Computed values

r2SCAN meta-GGA gives a neutral Hf-site vacancy (site 2 of 3) in SnHf2GeO8 [Pmmm] (24 atoms/cell) a mean outward shift of the defect site's first shell of neighbours of 0.135 Å and a largest shift of a host atom of 0.194 Å.

BLYP predicts that a neutral Al-on-Nb antisite in SrNbIr2Al [I-4m2] (25-atom cell) has a density of states within about 0.4 eV of the Fermi level of 0.676 states/eV per atom.